Relaxed structures from a DFT study of Ru substituting for Al at the coincidence interface of NiAl(110) with N-terminated wurtzite AlN(000-1)

They can include metastable forms and reference structures, such as a clean host or a free molecule. Learned potentials proposed many of the starting structures, and made any amorphous part.

A periodic cell (Al97N44Ni54Ru, net moment 1.2 μB), relaxed in r2SCAN with the first 38 atoms held:
196
Lattice="0 8.0993 0 -11.4542 0 0 0.2327 -0.3445 24.4566" pbc="T T T"
N -10.831 3.317 20.547
N -6.683 7.758 20.545
N -9.78 0.406 20.621
N -1.451 1.138 20.65
N -4.585 1.871 20.622
N -7.696 2.583 20.568
N -2.509 4.079 20.589
N -5.62 4.825 20.615
N -8.712 5.543 20.612
N -0.382 6.274 20.596
N -3.549 7.023 20.559
Al -2.155 5.847 21.09
Al -3.206 0.655 21.216
Al -6.334 1.389 21.159
Al -9.443 2.183 21.192
Al -1.115 2.923 21.241
Al -10.458 5.036 21.162
Al -5.301 6.611 21.161
Al -0.059 -0.08 21.291
Al -4.247 3.633 21.283
Al -7.349 4.309 21.256
Al -8.4 7.311 21.261
Ni -6.362 7.704 23.45
Ni -9.267 3.592 23.529
Ni -3.523 7.71 23.565
Al -10.706 1.596 23.739
Al -7.821 1.606 23.709
Al -4.938 1.633 23.685
Al -2.098 1.623 23.724
Ni -6.432 3.643 23.675
Ni -0.684 3.629 23.657
Ni -3.584 3.658 23.727
Al -7.819 5.661 23.746
Ni -9.199 7.661 23.707
Ni -0.631 7.693 23.741
Al -10.674 5.668 23.791
Al -4.978 5.652 23.759
Al -2.094 5.662 23.805
Al -10.912 3.972 1.223
Al -8.073 3.973 1.228
Al -8.02 8.029 1.224
Al -5.206 8.042 1.183
Al -2.359 8.038 1.236
Ni -9.481 1.929 1.272
Ni -0.917 1.949 1.296
Ni -6.615 1.977 1.271
Ni -3.777 1.979 1.296
Al -5.208 3.986 1.268
Al -2.337 3.987 1.256
Ni -9.463 6.004 1.328
Ni -6.629 5.991 1.337
Ni -3.792 6.016 1.3
Ni -0.894 6.011 1.302
Al -10.911 8.026 1.27
Al -10.948 1.954 3.284
Al -8.056 1.952 3.269
Al -5.175 1.955 3.289
Al -2.345 1.957 3.308
Ni -9.504 3.974 3.26
Ni -6.617 3.981 3.309
Ni -3.757 3.985 3.318
Ni -0.916 3.978 3.267
Al -10.94 6.001 3.317
Al -8.059 6.003 3.322
Al -5.182 6.007 3.328
Al -2.337 6.004 3.321
Ni -9.492 8.029 3.289
Ni -6.603 8.031 3.251
Ni -3.769 8.03 3.26
Ni -0.928 8.029 3.288
Ni -9.523 1.937 5.244
Ni -6.594 1.945 5.239
Al -10.953 -0.074 5.301
Al -2.35 -0.075 5.338
Ni -0.949 1.941 5.336
Al -10.948 3.977 5.3
Al -8.078 3.979 5.284
Al -5.191 3.978 5.338
Ni -9.526 6.012 5.335
Ni -6.615 5.984 5.332
Al -8.048 8.019 5.28
Al -5.175 8.021 5.313
Ni -3.742 1.955 5.358
Al -2.326 3.978 5.365
Ni -3.736 5.992 5.377
Ni -0.925 6.015 5.378
Al -8.05 1.956 7.177
Ni -9.522 -0.076 7.273
Ni -6.616 -0.09 7.302
Ni -0.914 -0.076 7.341
Al -10.955 1.974 7.301
Al -5.222 1.962 7.324
Ni -9.485 3.965 7.276
Ni -6.686 4.008 7.327
Al -8.085 6.014 7.322
Ni -3.73 -0.062 7.382
Ni -3.831 3.994 7.374
Ni -0.857 3.975 7.362
Al -10.909 5.96 7.407
Al -5.206 6.024 7.372
Al -2.35 2.012 7.506
Al -2.314 5.941 7.498
Ni -9.434 1.936 9.101
Al -8.059 0.055 9.25
Ni -6.769 2.071 9.21
Al -2.246 -0.066 9.39
Al -10.812 -0.048 9.37
Al -5.287 -0.024 9.369
Ni -0.736 1.894 9.435
Ni -10.841 3.931 9.389
Al -8.26 4.001 9.401
Al -5.315 4.06 9.36
Ni -9.446 6.116 9.425
Ni -6.737 6.1 9.388
Ni -4.032 1.985 9.492
Ru -2.335 3.92 9.478
Ni -0.726 6.035 9.496
Ni -3.83 6.089 9.472
Ni -3.706 -0.085 11.208
Al -10.265 2.201 11.231
Ni -0.668 0.002 11.292
Al -5.799 1.975 11.305
Ni -4.048 3.828 11.335
Ni -6.857 4.361 11.283
Al -10.706 5.319 11.296
Al -2.257 5.826 11.339
Al -8.098 6.504 11.318
Al -2.498 1.88 11.382
Ni -0.838 3.479 11.353
Al -5.237 6.116 11.361
N -9.508 2.154 13.005
N -8.351 7.258 13.042
N -3.159 0.767 13.078
N -6.261 1.457 13.074
N -0.089 -0.04 13.175
N -7.365 4.377 13.197
N -10.481 5.176 13.178
N -2.152 5.866 13.234
N -5.269 6.578 13.202
N -1.144 2.93 13.253
N -4.227 3.665 13.282
Al -9.781 0.376 13.613
Al -7.73 2.614 13.604
Al -10.841 3.385 13.712
Al -3.512 7.083 13.72
Al -6.633 7.798 13.668
Al -1.396 1.148 13.776
Al -4.543 1.913 13.776
Al -2.497 4.119 13.793
Al -5.626 4.802 13.781
Al -8.724 5.539 13.779
Al -0.418 6.34 13.775
N -9.763 0.385 15.551
N -7.703 2.591 15.554
N -10.801 3.346 15.619
N -8.733 5.552 15.648
N -3.527 7.052 15.631
N -6.66 7.774 15.581
N -1.444 1.134 15.657
N -4.563 1.864 15.653
N -2.487 4.093 15.69
N -5.617 4.816 15.669
N -0.4 6.289 15.667
Al -0.048 -0.046 16.211
Al -3.185 0.694 16.246
Al -6.326 1.424 16.185
Al -9.432 2.137 16.171
Al -1.103 2.899 16.215
Al -4.236 3.635 16.232
Al -7.362 4.343 16.199
Al -10.475 5.1 16.226
Al -2.152 5.853 16.231
Al -5.283 6.584 16.192
Al -8.399 7.318 16.192
N -0.065 -0.021 18.117
N -3.194 0.72 18.137
N -6.323 1.444 18.088
N -9.442 2.163 18.078
N -1.116 2.911 18.111
N -4.249 3.652 18.126
N -7.366 4.376 18.103
N -10.476 5.119 18.12
N -2.155 5.87 18.133
N -5.292 6.601 18.095
N -8.415 7.333 18.091
Al -9.78 0.42 18.713
Al -1.443 1.163 18.73
Al -4.583 1.901 18.708
Al -7.705 2.621 18.671
Al -10.823 3.351 18.663
Al -2.501 4.096 18.689
Al -5.625 4.839 18.7
Al -8.726 5.573 18.7
Al -0.394 6.317 18.69
Al -3.548 7.056 18.67
Al -6.673 7.785 18.657

A periodic cell (Al97N44Ni54Ru, net moment 1.8 μB), relaxed in r2SCAN with the first 38 atoms held:
196
Lattice="0 8.0993 0 -11.4542 0 0 0.2327 -0.3445 24.4566" pbc="T T T"
N -10.831 3.317 20.547
N -6.683 7.758 20.545
N -9.78 0.406 20.621
N -1.451 1.138 20.65
N -4.585 1.871 20.622
N -7.696 2.583 20.568
N -2.509 4.079 20.589
N -5.62 4.825 20.615
N -8.712 5.543 20.612
N -0.382 6.274 20.596
N -3.549 7.023 20.559
Al -2.155 5.847 21.09
Al -3.206 0.655 21.216
Al -6.334 1.389 21.159
Al -9.443 2.183 21.192
Al -1.115 2.923 21.241
Al -10.458 5.036 21.162
Al -5.301 6.611 21.161
Al -0.059 -0.08 21.291
Al -4.247 3.633 21.283
Al -7.349 4.309 21.256
Al -8.4 7.311 21.261
Ni -6.362 7.704 23.45
Ni -9.267 3.592 23.529
Ni -3.523 7.71 23.565
Al -10.706 1.596 23.739
Al -7.821 1.606 23.709
Al -4.938 1.633 23.685
Al -2.098 1.623 23.724
Ni -6.432 3.643 23.675
Ni -0.684 3.629 23.657
Ni -3.584 3.658 23.727
Al -7.819 5.661 23.746
Ni -9.199 7.661 23.707
Ni -0.631 7.693 23.741
Al -10.674 5.668 23.791
Al -4.978 5.652 23.759
Al -2.094 5.662 23.805
Al -10.905 3.977 1.227
Al -8.07 3.978 1.229
Al -8.014 8.034 1.224
Al -5.197 8.048 1.185
Al -2.351 8.042 1.235
Ni -9.473 1.933 1.267
Ni -6.614 1.983 1.269
Ni -3.765 1.986 1.298
Ni -0.904 1.954 1.293
Al -5.202 3.992 1.265
Al -2.323 3.992 1.257
Ni -9.456 6.007 1.326
Ni -6.626 5.998 1.335
Ni -3.782 6.02 1.303
Ni -0.883 6.012 1.3
Al -10.903 8.031 1.269
Al -10.928 1.971 3.283
Al -8.051 1.969 3.276
Al -5.166 1.972 3.272
Al -2.317 1.973 3.304
Ni -9.492 3.991 3.271
Ni -6.613 3.999 3.3
Ni -3.738 3.998 3.311
Ni -0.894 3.995 3.285
Al -10.921 6.019 3.319
Al -8.051 6.021 3.328
Al -5.173 6.025 3.316
Al -2.315 6.022 3.321
Ni -9.478 8.042 3.285
Ni -3.747 8.049 3.268
Ni -0.911 8.045 3.28
Ni -6.596 8.051 3.254
Ni -6.563 1.979 5.229
Al -8.024 -0.053 5.276
Al -5.154 -0.053 5.312
Al -10.934 -0.04 5.294
Ni -9.52 1.982 5.264
Ni -3.728 1.987 5.308
Ni -0.905 1.993 5.342
Al -10.931 4.011 5.33
Al -8.059 4.01 5.288
Al -5.163 4.004 5.319
Ni -6.585 6.008 5.33
Ni -3.729 6.021 5.342
Al -2.316 -0.046 5.35
Al -2.304 4.011 5.363
Ni -9.517 6.035 5.357
Ni -0.887 6.042 5.383
Ni -9.472 -0.012 7.216
Al -8.003 1.993 7.155
Ni -6.58 -0.063 7.314
Al -5.166 1.982 7.31
Ni -9.472 4.013 7.293
Ni -6.615 4.024 7.303
Al -8.044 6.039 7.318
Ni -3.733 -0.036 7.396
Ni -0.849 -0.033 7.361
Al -10.945 1.997 7.38
Al -2.336 1.98 7.399
Ni -3.775 4.013 7.383
Ni -0.885 4.007 7.419
Al -5.169 6.043 7.373
Al -2.311 6.023 7.412
Al -10.897 6.029 7.476
Ni -9.338 1.977 9.068
Al -8.064 0.05 9.238
Ni -6.692 2.059 9.18
Al -2.194 -0.097 9.375
Al -5.245 -0.011 9.38
Ni -0.93 1.953 9.442
Ni -10.783 3.897 9.425
Al -8.173 3.999 9.381
Al -5.295 4.05 9.358
Al -2.399 3.959 9.409
Ni -9.383 6.043 9.43
Ni -6.681 6.115 9.397
Ru -10.757 -0.031 9.48
Ni -3.867 1.969 9.459
Ni -0.861 5.859 9.504
Ni -3.76 6.054 9.477
Ni -3.646 -0.052 11.208
Al -10.338 2.073 11.161
Ni -0.923 3.665 11.241
Ni -0.696 -0.105 11.335
Al -5.759 1.958 11.291
Ni -4.018 3.85 11.321
Ni -6.818 4.366 11.278
Al -10.743 5.45 11.284
Al -8.078 6.509 11.313
Al -2.269 5.903 11.424
Al -5.202 6.15 11.366
Al -2.456 1.937 11.532
N -9.563 2.135 12.955
N -8.373 7.246 13.04
N -3.182 0.761 13.12
N -6.28 1.45 13.06
N -1.215 2.888 13.146
N -0.128 -0.058 13.228
N -7.386 4.368 13.179
N -10.517 5.162 13.161
N -5.289 6.571 13.216
N -4.243 3.65 13.282
N -2.181 5.868 13.306
Al -9.807 0.364 13.607
Al -7.765 2.603 13.566
Al -10.886 3.364 13.661
Al -6.654 7.791 13.667
Al -1.424 1.123 13.817
Al -4.576 1.906 13.79
Al -2.527 4.107 13.793
Al -5.648 4.793 13.772
Al -8.751 5.521 13.765
Al -0.438 6.321 13.808
Al -3.547 7.084 13.753
N -9.781 0.377 15.545
N -7.731 2.582 15.531
N -10.838 3.332 15.58
N -8.754 5.539 15.637
N -6.681 7.767 15.58
N -1.464 1.134 15.68
N -4.589 1.859 15.662
N -2.499 4.077 15.689
N -5.635 4.807 15.664
N -0.413 6.277 15.691
N -3.551 7.048 15.656
Al -0.061 -0.055 16.218
Al -6.354 1.419 16.183
Al -9.455 2.13 16.155
Al -1.121 2.895 16.232
Al -4.254 3.629 16.233
Al -7.381 4.332 16.188
Al -10.492 5.081 16.22
Al -2.171 5.843 16.234
Al -5.307 6.576 16.197
Al -8.419 7.307 16.188
Al -3.21 0.691 16.26
N -0.074 -0.025 18.121
N -3.207 0.719 18.145
N -6.339 1.441 18.086
N -9.455 2.16 18.066
N -1.124 2.909 18.119
N -4.26 3.649 18.126
N -7.378 4.37 18.096
N -10.483 5.108 18.116
N -2.167 5.864 18.135
N -5.306 6.596 18.097
N -8.427 7.327 18.088
Al -9.788 0.417 18.712
Al -1.452 1.158 18.735
Al -4.596 1.899 18.71
Al -7.717 2.618 18.67
Al -10.83 3.346 18.668
Al -2.512 4.093 18.694
Al -5.637 4.835 18.701
Al -8.735 5.567 18.698
Al -0.402 6.31 18.688
Al -3.559 7.052 18.671
Al -6.686 7.782 18.658

A periodic cell (Al97N44Ni54Ru, net moment 2.4 μB), relaxed in r2SCAN with the first 38 atoms held:
196
Lattice="0 8.0993 0 -11.4542 0 0 0.2327 -0.3445 24.4566" pbc="T T T"
N -10.831 3.317 20.547
N -6.683 7.758 20.545
N -9.78 0.406 20.621
N -1.451 1.138 20.65
N -4.585 1.871 20.622
N -7.696 2.583 20.568
N -2.509 4.079 20.589
N -5.62 4.825 20.615
N -8.712 5.543 20.612
N -0.382 6.274 20.596
N -3.549 7.023 20.559
Al -2.155 5.847 21.09
Al -3.206 0.655 21.216
Al -6.334 1.389 21.159
Al -9.443 2.183 21.192
Al -1.115 2.923 21.241
Al -10.458 5.036 21.162
Al -5.301 6.611 21.161
Al -0.059 -0.08 21.291
Al -4.247 3.633 21.283
Al -7.349 4.309 21.256
Al -8.4 7.311 21.261
Ni -6.362 7.704 23.45
Ni -9.267 3.592 23.529
Ni -3.523 7.71 23.565
Al -10.706 1.596 23.739
Al -7.821 1.606 23.709
Al -4.938 1.633 23.685
Al -2.098 1.623 23.724
Ni -6.432 3.643 23.675
Ni -0.684 3.629 23.657
Ni -3.584 3.658 23.727
Al -7.819 5.661 23.746
Ni -9.199 7.661 23.707
Ni -0.631 7.693 23.741
Al -10.674 5.668 23.791
Al -4.978 5.652 23.759
Al -2.094 5.662 23.805
Al -10.908 3.976 1.225
Al -8.068 3.976 1.228
Al -8.017 8.032 1.227
Al -5.203 8.045 1.184
Al -2.355 8.039 1.235
Ni -9.473 1.932 1.268
Ni -6.614 1.98 1.271
Ni -3.774 1.981 1.296
Ni -0.91 1.953 1.295
Al -5.204 3.989 1.268
Al -2.331 3.989 1.258
Ni -9.456 6.007 1.327
Ni -6.626 5.995 1.335
Ni -3.789 6.017 1.303
Ni -0.888 6.013 1.305
Al -10.903 8.029 1.27
Al -10.933 1.962 3.28
Al -8.047 1.959 3.276
Al -5.171 1.963 3.284
Al -2.336 1.964 3.299
Ni -9.493 3.983 3.255
Ni -6.61 3.991 3.308
Ni -3.748 3.991 3.323
Ni -0.908 3.985 3.279
Al -10.926 6.008 3.317
Al -8.052 6.013 3.326
Al -5.178 6.014 3.326
Al -2.327 6.012 3.319
Ni -9.484 8.037 3.298
Ni -6.596 8.04 3.255
Ni -3.761 8.036 3.26
Ni -0.917 8.035 3.28
Al -10.945 -0.062 5.304
Al -8.034 -0.07 5.286
Al -5.159 -0.066 5.318
Al -2.336 -0.06 5.336
Ni -9.516 1.951 5.252
Ni -6.571 1.963 5.25
Ni -3.734 1.976 5.327
Ni -0.933 1.964 5.311
Al -10.943 3.991 5.308
Al -8.065 3.99 5.28
Al -5.167 3.992 5.345
Ni -9.519 6.02 5.348
Ni -6.595 5.992 5.337
Al -2.311 3.993 5.38
Ni -3.73 6.005 5.359
Ni -0.907 6.021 5.369
Al -8.027 1.962 7.173
Ni -9.516 -0.068 7.283
Ni -6.585 -0.083 7.311
Al -10.95 1.995 7.286
Al -5.189 1.978 7.328
Ni -9.476 3.972 7.26
Ni -6.658 4.017 7.318
Al -8.064 6.03 7.32
Ni -0.895 -0.06 7.359
Ni -3.722 -0.046 7.405
Al -2.326 1.974 7.437
Ni -3.756 4.006 7.428
Al -10.899 5.967 7.42
Al -5.175 6.027 7.379
Al -2.314 6.017 7.428
Ni -0.893 3.999 7.457
Ni -9.422 1.961 9.076
Ni -6.744 2.077 9.212
Al -8.042 0.077 9.251
Al -10.817 -0.037 9.368
Al -5.262 -0.041 9.378
Al -2.212 0.03 9.443
Ni -10.729 4.016 9.408
Al -8.222 4.023 9.383
Al -5.331 4.067 9.368
Ni -6.713 6.108 9.385
Ni -9.413 6.159 9.428
Ni -4.009 1.982 9.474
Ni -0.639 1.983 9.455
Al -2.364 3.894 9.468
Ni -3.738 6.028 9.471
Ni -0.838 5.979 9.452
Ni -3.713 -0.044 11.208
Al -10.176 2.314 11.197
Ni -0.792 3.703 11.236
Al -5.781 1.95 11.312
Ni -4.058 3.85 11.33
Ni -6.843 4.377 11.278
Al -10.742 5.551 11.319
Al -8.065 6.515 11.325
Ni -0.592 7.819 11.316
Ru -2.32 1.902 11.37
Al -2.248 5.938 11.409
Al -5.189 6.136 11.379
N -9.525 2.168 12.984
N -8.356 7.26 13.046
N -3.21 0.707 13.149
N -6.277 1.453 13.076
N -1.161 2.931 13.148
N -0.093 -0.049 13.191
N -7.379 4.375 13.188
N -10.491 5.183 13.19
N -5.297 6.555 13.233
N -4.244 3.652 13.278
N -2.178 5.865 13.287
Al -9.789 0.38 13.604
Al -7.737 2.615 13.6
Al -1.43 1.133 13.739
Al -10.864 3.392 13.695
Al -6.64 7.792 13.681
Al -4.547 1.896 13.777
Al -2.515 4.099 13.771
Al -5.643 4.789 13.787
Al -8.734 5.537 13.78
Al -0.432 6.336 13.8
Al -3.553 7.061 13.767
N -9.772 0.387 15.543
N -1.453 1.136 15.636
N -7.718 2.589 15.55
N -10.823 3.342 15.6
N -6.672 7.772 15.592
N -4.578 1.862 15.66
N -2.492 4.077 15.677
N -5.63 4.805 15.677
N -8.741 5.549 15.651
N -0.41 6.287 15.685
N -3.545 7.037 15.668
Al -0.06 -0.043 16.204
Al -3.194 0.691 16.239
Al -6.337 1.423 16.188
Al -9.446 2.136 16.165
Al -1.116 2.89 16.216
Al -4.244 3.627 16.231
Al -7.373 4.339 16.203
Al -10.486 5.095 16.223
Al -2.163 5.839 16.233
Al -5.301 6.575 16.204
Al -8.411 7.317 16.193
N -0.072 -0.021 18.114
N -3.198 0.719 18.135
N -6.331 1.444 18.091
N -9.45 2.163 18.073
N -1.121 2.908 18.111
N -4.253 3.65 18.127
N -7.374 4.373 18.106
N -10.481 5.114 18.119
N -2.16 5.863 18.136
N -5.303 6.597 18.104
N -8.424 7.332 18.093
Al -9.787 0.42 18.711
Al -1.449 1.16 18.73
Al -4.588 1.898 18.705
Al -7.712 2.619 18.671
Al -10.829 3.349 18.664
Al -2.506 4.092 18.691
Al -5.63 4.835 18.701
Al -8.732 5.571 18.699
Al -0.399 6.315 18.685
Al -3.553 7.053 18.665
Al -6.681 7.784 18.658

A periodic cell (Al97N44Ni54Ru, net moment 2 μB), relaxed in r2SCAN with the first 38 atoms held:
196
Lattice="0 8.0993 0 -11.4542 0 0 0.2327 -0.3445 24.4566" pbc="T T T"
N -10.831 3.317 20.547
N -6.683 7.758 20.545
N -9.78 0.406 20.621
N -1.451 1.138 20.65
N -4.585 1.871 20.622
N -7.696 2.583 20.568
N -2.509 4.079 20.589
N -5.62 4.825 20.615
N -8.712 5.543 20.612
N -0.382 6.274 20.596
N -3.549 7.023 20.559
Al -2.155 5.847 21.09
Al -3.206 0.655 21.216
Al -6.334 1.389 21.159
Al -9.443 2.183 21.192
Al -1.115 2.923 21.241
Al -10.458 5.036 21.162
Al -5.301 6.611 21.161
Al -0.059 -0.08 21.291
Al -4.247 3.633 21.283
Al -7.349 4.309 21.256
Al -8.4 7.311 21.261
Ni -6.362 7.704 23.45
Ni -9.267 3.592 23.529
Ni -3.523 7.71 23.565
Al -10.706 1.596 23.739
Al -7.821 1.606 23.709
Al -4.938 1.633 23.685
Al -2.098 1.623 23.724
Ni -6.432 3.643 23.675
Ni -0.684 3.629 23.657
Ni -3.584 3.658 23.727
Al -7.819 5.661 23.746
Ni -9.199 7.661 23.707
Ni -0.631 7.693 23.741
Al -10.674 5.668 23.791
Al -4.978 5.652 23.759
Al -2.094 5.662 23.805
Al -10.91 3.976 1.224
Al -8.073 3.977 1.226
Al -8.021 8.034 1.224
Al -5.207 8.046 1.183
Al -2.357 8.041 1.235
Ni -9.477 1.933 1.271
Ni -6.62 1.98 1.267
Ni -3.777 1.983 1.296
Ni -0.911 1.953 1.296
Al -5.21 3.99 1.265
Al -2.333 3.99 1.256
Ni -9.46 6.01 1.324
Ni -6.633 5.997 1.333
Ni -3.791 6.019 1.301
Ni -0.889 6.012 1.299
Al -10.907 8.03 1.27
Al -10.935 1.966 3.283
Al -8.059 1.963 3.279
Al -5.185 1.967 3.276
Al -2.336 1.968 3.297
Ni -9.496 3.989 3.255
Ni -6.626 3.994 3.305
Ni -3.76 3.992 3.313
Ni -0.906 3.989 3.272
Al -10.93 6.011 3.314
Al -8.058 6.017 3.327
Al -5.19 6.02 3.318
Al -2.335 6.016 3.312
Ni -9.487 8.038 3.292
Ni -6.612 8.044 3.252
Ni -3.768 8.045 3.257
Ni -0.918 8.038 3.287
Ni -6.587 1.968 5.244
Al -10.944 -0.053 5.305
Al -8.047 -0.062 5.29
Al -5.177 -0.06 5.307
Al -2.346 -0.053 5.328
Ni -9.531 1.96 5.266
Ni -3.754 1.979 5.309
Ni -0.923 1.975 5.324
Al -10.942 3.999 5.309
Al -8.075 3.998 5.29
Al -5.187 3.998 5.333
Al -2.331 4.003 5.345
Ni -9.522 6.029 5.343
Ni -6.608 6 5.341
Ni -3.753 6.014 5.344
Ni -0.915 6.035 5.359
Al -8.031 1.973 7.17
Ni -9.53 -0.055 7.293
Ni -6.594 -0.074 7.31
Ni -0.887 -0.041 7.334
Al -5.192 1.985 7.316
Ni -9.475 3.994 7.286
Ni -6.655 4.029 7.332
Al -8.082 6.038 7.329
Ni -3.753 -0.046 7.382
Al -10.954 2.017 7.364
Al -2.363 1.972 7.379
Ni -3.781 4.02 7.4
Ni -0.942 3.994 7.359
Al -10.929 5.973 7.412
Al -5.189 6.035 7.381
Al -2.316 6.026 7.414
Ni -9.328 1.984 9.124
Ni -6.713 2.083 9.2
Al -8.039 0.062 9.251
Ni -10.869 3.864 9.343
Al -2.241 -0.097 9.378
Al -10.834 0.037 9.375
Al -5.258 -0.017 9.377
Ni -0.983 1.926 9.416
Ni -3.882 1.978 9.445
Al -2.357 3.991 9.402
Al -8.239 4.051 9.415
Al -5.31 4.063 9.374
Ni -9.486 6.147 9.424
Ni -6.731 6.114 9.394
Ni -3.754 6.044 9.477
Ni -0.749 5.977 9.528
Ni -3.677 -0.068 11.198
Ru -10.439 2.091 11.16
Ni -0.661 0.149 11.299
Al -5.739 1.961 11.301
Ni -0.96 3.605 11.26
Ni -3.983 3.861 11.309
Ni -6.832 4.364 11.284
Al -10.64 5.206 11.284
Al -8.102 6.506 11.315
Al -2.228 5.931 11.406
Al -5.209 6.139 11.362
Al -2.498 1.905 11.528
N -8.351 7.24 13.045
N -3.17 0.764 13.115
N -6.252 1.453 13.068
N -9.501 2.144 13.069
N -0.1 -0.056 13.191
N -1.196 2.908 13.183
N -7.353 4.366 13.19
N -10.484 5.148 13.168
N -5.27 6.573 13.212
N -4.221 3.657 13.277
N -2.155 5.884 13.284
Al -9.781 0.366 13.606
Al -7.727 2.605 13.603
Al -10.853 3.352 13.677
Al -3.527 7.087 13.747
Al -6.636 7.792 13.667
Al -1.397 1.127 13.801
Al -4.553 1.914 13.797
Al -2.507 4.124 13.792
Al -5.622 4.798 13.778
Al -8.722 5.516 13.774
Al -0.407 6.325 13.784
N -9.765 0.37 15.554
N -7.702 2.585 15.558
N -10.824 3.337 15.6
N -8.735 5.539 15.644
N -6.664 7.77 15.583
N -1.446 1.133 15.67
N -4.569 1.864 15.668
N -2.487 4.087 15.69
N -5.616 4.811 15.669
N -0.396 6.282 15.675
N -3.534 7.052 15.652
Al -0.045 -0.054 16.216
Al -6.333 1.419 16.193
Al -9.439 2.13 16.152
Al -1.108 2.898 16.227
Al -4.237 3.634 16.238
Al -7.362 4.336 16.199
Al -10.478 5.085 16.221
Al -2.152 5.85 16.23
Al -5.29 6.58 16.197
Al -8.403 7.308 16.191
Al -3.19 0.693 16.256
N -0.067 -0.025 18.121
N -3.196 0.719 18.144
N -6.326 1.441 18.094
N -9.446 2.16 18.068
N -1.119 2.909 18.118
N -4.25 3.651 18.13
N -7.367 4.373 18.104
N -10.476 5.112 18.118
N -2.156 5.867 18.133
N -5.295 6.598 18.099
N -8.416 7.328 18.092
Al -9.78 0.419 18.71
Al -1.444 1.159 18.733
Al -4.586 1.9 18.71
Al -7.709 2.619 18.669
Al -10.823 3.347 18.664
Al -2.502 4.095 18.692
Al -5.627 4.837 18.702
Al -8.727 5.569 18.699
Al -0.394 6.312 18.689
Al -3.549 7.053 18.669
Al -6.676 7.782 18.658
